- rock-salt HgO: rev-vdW-DF2 (remark: doubtful: two programs disagree under rev-vdW-DF2) ΔE (vs. P3221 phase) 108.0 meV atom⁻¹